Simulation summary

Formula & Space group & Theory & Remark & Energy relative to the ordered P-1 structure [meV/atom] \\
\hline
MnFeCo₃Ni₂Pd & C2/m & HSE & doubtful: it includes the strain energy of another functional's geometry & -0.277 \\
Hf₄Mn₂Fe₃Co₃ & C2/m & HSE & doubtful: it includes the strain energy of another functional's geometry & 2.176 \\